| Formula | Space group | Case | Functional | Result |
|---|---|---|---|---|
| La3P2Te | Immm | - | GGA-PBEsol | elastic Debye temperature 284.5 K |
| zircon-type HfSiO<sub>4</sub> | - | uniaxial strain ε = +0.5% along [001] | HSE | mean transverse strain -0.153 % |